Calculated properties

compound  space group  system  functional  remark  result
SiO$_{2}$(101) (α-cristobalite, single SiOH: 4.9 nm⁻²)  -  adsorbed product of the step O-AlEt2* → O-Al(CH2CH2)* + C2H6 (earlier: AlEt3 monomer binds at O-H and loses Et as C2H6), adsorbate coverage of 0.61 per nm²  r²SCAN on r²SCAN+rVV10 geometries  the product may have lower forms  vacuum level (VL) shift due to the adsorbate, referenced to the adsorbate-free surface 0.20 eV
cubic ZnSe  -  hydrogen interstitial paired with substitutional indium on the zinc site, charge 0, atom: In with 1 H at 1.81 Å and 4 Se at 2.63 to 2.84 Å, part of the defect  r²SCAN  -  ground-state q$_{Bader}$(In) 1.17 e
Rh  Fm$\bar{3}$m, No. 225  vacancy-mediated potassium diffusion, substituting for Rh, as a complex with a vacant Rh site  r²SCAN  -  Q$_{B}$(K, TS) from Bader charge analysis 0.56 e; magnetic moment of K at the transition state 0 μB; transition-state relaxation volume 7.2 Å³; shortest K–Rh separation in the transition-state geometry 2.66 Å
an O vacancy with added F near the interface of orthorhombic HfO2(100) on amorphous SiO2  -  0.7 Å into the orthorhombic HfO2 from interface 1  r²SCAN  one site in one model; a lower state of another sort isn't counted; not checked against measurements  passivation ΔE (exothermic negative) for atom exchange with F$_{2}$ molecules, Fermi level at mid-gap in orthorhombic HfO$_{2}$ -5.23 eV; passivation reaction energy (negative if exothermic) from HF, releasing 1/2 H2 (Fermi level at mid-gap of orthorhombic HfO2) -2.42 eV
(0001)-cut slab of B4 (wurtzite, P63mc) AlN with 7 cationic layers and vacuum on both sides  -  2×2 lateral cell, 3 adsorbed OH⁻ on the positive polar face and 3 H⁺ on the negative one, 1 Y on Al sites per 33 Å² in the first cation layer of the positive face  one-shot HSE06 on r²SCAN+rVV10 orbitals and geometries  not checked against measurements; includes a lasting rearrangement of the host  solution energy (taking up rock-salt YN and giving off wurtzite AlN) -1.157 eV per Y
PtAl  P2$_{1}$3, No. 198  unsupported 0.73-nm-thick nanosheet with (100) faces, made, 6 atomic layers, Al/Pt termination on both surfaces, each cut 0.92 Å above the next Al/Pt layer, ordered F adlayer on the top surface at 4.2 atoms/nm², T = 300 K, transport along the higher-conductance in-plane <100> direction  PBEsol on rescaled r²SCAN geometries  not checked against measurements  width-normalised ballistic conductance for a chemical potential shift of -0.2 eV 3.49 G₀/nm; width-normalised ballistic conductance for a chemical potential shift of -0.1 eV 3.32 G₀/nm; width-normalised ballistic conductance for a chemical potential shift of +0.1 eV 3.65 G₀/nm; width-normalised ballistic conductance for a chemical potential shift of +0.2 eV 4.07 G₀/nm
4H-SiC  -  hydrogen interstitial paired with substitutional scandium on the silicon site, energetically preferred configuration in each charge state  DD-r²SCAN  not checked against measurements  algebraically smallest eigenvalue of P$_{ij}$, the elastic dipole tensor, in the -2 charge state with E$_{F}$ at the valence-band edge (positive if the crystal expands) 17.1 eV; elastic dipole tensor, middle principal component, q = -2, E$_{F}$ at VBM, positive if the defect expands the lattice 17.8 eV; largest eigenvalue of the defect force-dipole tensor at charge -2, with the Fermi level at the valence band edge (positive when the defect expands the lattice) 20.8 eV
CrSi$_{2}$  P6$_{2}$22, No. 180  C40 structure, (11$\bar{2}$1)[1$\bar{1}$00] shear, all other stress components relaxed  RPBE  -  Cauchy shear stress τ under 1.4% shear deformation 2.26 GPa; Cauchy shear stress τ under 3.5% shear deformation 5.60 GPa; Cauchy shear stress τ under 7% shear deformation 10.8 GPa; Cauchy shear stress τ under 10.5% shear deformation 15.3 GPa; Cauchy shear stress τ under 14% shear deformation 18.7 GPa; Cauchy shear stress τ under 17.5% shear deformation 21.0 GPa
wurtzite ZnO  P6$_{3}$mc, No. 186  hydrogen interstitial paired with substitutional tin on the zinc site, spin magnetic moments of 1 and 0 μB in charge states +2 and +1, respectively  DD-r²SCAN + one-dimensional multiphonon theory with HSE06 coupling  one charge is never the lowest (negative U); the pair isn't bound at some charges; such values missed their lab check badly, and real capture can be far faster  hole-capture cross section of the +1 charge state at 300 K, direct multiphonon process 6.9e-19 cm²
BeO (wurtzite), Zn content 16.7% of cation sites  -  fully relaxed Be$_{40}$Zn$_{8}$O$_{48}$ supercell, one special quasi-random structure  r²SCAN+rVV10  -  average internal parameter u 0.3781
the reaction HCOOH* → HCO* + OH* on Ru(10-15) precovered with 1.8 (EtCp) per nm²  -  1.69 nm² cell  harmonic transition-state theory on rev-vdW-DF2  this method missed its lab check on clean surfaces' barriers; any barrier to entering the layer is left out  log10 of the reactive uptake coefficient at 300 °C, excluding site blocking by the layer 0.0
C-type Sc$_{2}$O$_{3}$  -  hydrogen interstitial, spin magnetic moments of 1 and 0 μB in charge states 0 and -1, respectively  HSE06  one charge is never the lowest (negative U); from an extrapolated curve; such barriers missed their lab check, and real ones can be far lower  height of the crossing point above the initial-state minimum in the configuration coordinate diagram, hole capture at q = -1 0.12 eV
pristine ($\bar{1}$11) facet of m-HfO$_{2}$  -  recoil ejection of Hf from the surface, kick 25° from the outward normal at a random open azimuth to the Hf atom, which has 6 Hf-O bonds to the surface and lies 0.91 Å below the highest atom, 1.31 nm² cell at 0 K, one trajectory after a recoil of 28.91 eV, the departing fragment being the kicked atoms with any ligands that hung on them, less any that have broken away  r²SCAN molecular dynamics  may be off, as the trajectory didn't conserve energy well  decelerating force on the departing fragment at 94.41 fs 4.14 eV/Å; decelerating force on the departing fragment at 120 fs 0.69 eV/Å; decelerating force on the departing fragment at 152.74 fs -1.68 eV/Å; decelerating force on the departing fragment at 186.73 fs -3.80 eV/Å; decelerating force on the departing fragment at 218.57 fs 1.81 eV/Å; decelerating force on the departing fragment at 260.73 fs -2.96 eV/Å
the reaction Ir(CH2CHCH2)(CO)3* → Ir(CO)3* + CH2CHCH2* on Ir(211) precovered with 7.7 NH per nm²  -  1.82 nm² cell  RPBE//rev-vdW-DF2  the barrier may be far too high, as the path may not begin at the reactant's lowest pose  saddle-point energy with respect to the gaseous reactant 1.25 eV; change in transition-state energy from the clean surface, with both energies relative to the gas 2.69 eV
monoclinic Ga$_{2}$O$_{3}$  -  gallium vacancy paired with substitutional zirconium on the gallium site, defect charge -2, Ga site with CN = 4, host d(Ga–O) = 1.84–1.87 Å  r²SCAN  such values missed their lab check  initial-state chemical shift of the oxygen 1s binding energy for one atom 2.0 Å from the centre of the defect, referenced to the perfect lattice -1.09 eV; mean O 1s BE shift vs. defect-free bulk in the initial-state approximation (2 atoms 2.1 Å from the defect centre, lower-valued of 2 groups at this distance) -1.06 eV; initial-state ΔE$_{B}$(O 1s) w.r.t. perfect crystal (avg. of 3 atoms at r = 2.1 Å from defect center, higher-valued of 2 site types at this r) -1.03 eV; initial-state O 1s core-level shift (CLS) in binding energy vs. pristine bulk, mean over 2 atoms 3.8 Å from the defect centre -1.95 eV
SiH$_{3}$* on Si-terminated C54-TiSi$_{2}$(111) with 1.7 preadsorbed C$_{6}$H$_{6}$* per nm²  -  surface cell area 1.82 nm²  rev-vdW-DF2  -  nearest-neighbor distance from adsorbate Si to surface Si 2.29 Å; shortest interfacial Si–Ti bond, adsorbate Si to surface Ti 2.85 Å; shortest interfacial H–Ti bond, adsorbate H to surface Ti 1.98 Å; d$_{max}$(Si-H) within the adsorbate 1.57 Å
In-Ga-Zn oxide (amorphous, 1:3:6 metal atomic ratio)  -  O atom (bonded to 1 In, 1 Ga and 1 Zn; 3.85 Å from the defect) at interstitial H (charge -1; as a hydroxyl; nearest metals Zn at 2.4 Å, Ga at 2.4 Å, Ga at 2.6 Å, Ga at 2.8 Å and Zn at 3.1 Å)  r²SCAN  such values missed their lab check; a learned potential made the glass; metals trap two of the electrons, and in HSE06 such forms are almost never as stable as charge +1  C_Q(¹⁷O) 4.62 MHz; quadrupolar asymmetry 0.87
bilayer of GaSe-type Ga2SeTe (Se-Ga-Ga-Te from the bottom) on ZrSe2 in AbC CaaC stacking  -  site order bottom to top, uppercase = anion, coherently strained layers  LDA  not checked against measurements; rough, as the gap is nearly or fully closed  energy relative to AbC AbbA stacking 86.10 meV per unit cell; interlayer gap Δz between the interfacial atomic planes 3.617 Å; electrostatic potential step Δφ across the slab (vacuum above minus below) 529.6 mV
amorphous Ga$_{2}$O$_{3}$ with one added Ti atom  -  charge: +4, configurational average over supercells  r²SCAN  not checked against measurements; a learned potential made the glass; a lower path may be missing  migration barrier over 10 Å from the lowest-energy site 5.12 eV
a free-standing (100) film of 6 cation layers cut from non-polar orthorhombic (Pbcn) ZrO2  -  indexed on a 5.0 × 5.6 × 5.2 Å cell, with 1 HF taken up on each face per 29 Å² cell  LDA on r²SCAN+rVV10 geometries  not checked against measurements  ΔE$_{bulk}$ of the parent phase relative to the m-phase (P21/c) 198.1 meV per cation
amorphous Ga-Zn oxide (Ga:Zn = 1:1)  -  O atom (bonded to 2 Ga and 1 Zn; 2.84 Å from the defect) at an O vacancy holding one H (charge +1; as H on metal; the missing O was bonded to 1 Ga and 2 Zn; nearest metals Ga at 1.7 Å, Zn at 2.0 Å, Zn at 2.2 Å, Zn at 2.9 Å and Zn at 3.8 Å)  HSE06 on r²SCAN geometries  such values missed their lab check; a learned potential made the glass  C_Q(¹⁷O) 5.36 MHz
H2 adsorbed on Si-terminated TaSi2(10-12) precovered with 5.2 Cl per nm²  -  1.53 nm² cell  rev-vdW-DF2  -  net Bader charge of the adsorbate -0.01 e; adsorption-induced work function change 0.00 eV; top harmonic vibrational frequency of the adsorbed species 4269 1/cm
non-crystalline TiSi$_{2}$O$_{6}$  -  reaction Si-O + NH3 → Si-NH2 + H-O of one molecule with one Si-O bond, at a typical Si–O–Si linkage of 126°, breaking bond 1.63 Å, target Si bonded to 4 O, leaving O to 2 Si  r²SCAN+rVV10  a learned potential made the glass; other bonds change too; counted from a lower form of the glass  ΔZPE of the pre-reaction complex (vs. free molecule + bare glass) 0.12 eV; zero-point energy correction to the transition-state energy relative to the free gas and the empty glass -0.01 eV; ZPE correction to the reaction energy (from the gas-phase molecule and pristine glass) 0.10 eV
oxygen-vacancy–sulfur complex near the interface of an amorphous SiO$_{2}$ film on amorphous InGaZnO$_{4}$  -  at a depth of 1.3 Å in amorphous InGaZnO$_{4}$ from interface 1  r²SCAN  one site in one model; the glass itself may hold the carrier; the passivant doesn't stay bonded at the defect; includes a wider rearrangement of the stack; an unsure charge correction; its depth differs with its charge; the same calculation in HSE06 missed its lab check  +6/0 CTL referenced to the VBM of amorphous InGaZnO$_{4}$ 1.11 eV